HfO2: the (−111) surface of monoclinic HfO2 with 1 O and 4 H added, structure b7c3f3 / PBEsol / energy from the start -1.89 eV
Si: silicon with 3 B, 1 N and 1 H added, and 3 Si removed, in charge state −2, structure f248b6 / PBEsol / energy from the start -0.49 eV